Computed values

compound; symmetry; case; functional; result
Ga7AlP3As5; Pm; (001) biaxial strain, ε = -1%; DFT (PBEsol); "a-axis length 6.763 angstrom; unit-cell parameter b 3.906 angstrom; lattice constant c 13.14 angstrom; mass density 4.772 g/cm^3; average distance from each atom to its closest neighbor 2.380 angstrom; smallest first-neighbour distance of aluminum 2.363 angstrom"
Ga3YN4; P-43m; -; GFN1-xTB (tight binding); volume per atom 11.6 Å³ per atom